{"compound": "TiBe15Si16As32", "space_group": "I-4, tetragonal", "method": "r2SCAN", "remark": "the magnetic order is undecided", "net spin moment [μB per atom]": 0.03}
{"compound": "ScInS3", "space_group": "Fddd, orthorhombic", "method": "r2SCAN", "atomic volume [Å^3/atom]": 22.4}
{"compound": "ZrMo2O8", "space_group": "Pmn21", "method": "r2SCAN", "self-trapping energy E_ST for electrons [eV]": 0.44, "electron polaron level below the CBM [eV]": 1.57}
{"compound": "Hf4ZrMnSb2", "space_group": "I4/mcm, tetragonal", "system": "(210) surface plane", "method": "r2SCAN", "surface energy per unit area [J m-2]": 1.48}
{"compound": "Hf2ZnN", "space_group": "Cmcm, orthorhombic", "method": "RPBE", "oxygen adsorption energy calculated with the RPBE functional [eV]": -1.63, "carbon adsorption energy calculated with the RPBE functional [eV]": 2.19, "ΔE_C* − ΔE_O* (RPBE) [eV]": 3.81}
{"compound": "cubic perovskite BaMoO3", "measured": "density = 7.079 g/cm³ (perovskite type, X-ray cell volume)", "method": "PBEsol", "volumetric mass density [g/cc]": 7.25, "E_hull (compound itself excluded from the hull) [meV per atom]": -40, "density of states at the Fermi energy [per eV per atom]": 0.36}
{"compound": "C4P2F12", "space_group": "P21/c, monoclinic", "system": "(111) surface plane", "method": "r²SCAN+rVV10", "surface energy per unit area [J m-2]": 0.11}
{"compound": "MgV3O6", "space_group": "C2/m", "method": "r2SCAN", "volumetric mass density [g/cc]": 4.52, "E_hull (compound itself excluded from the hull) [meV per atom]": 133, "cohesive energy of the solid [eV atom⁻¹]": 5.88}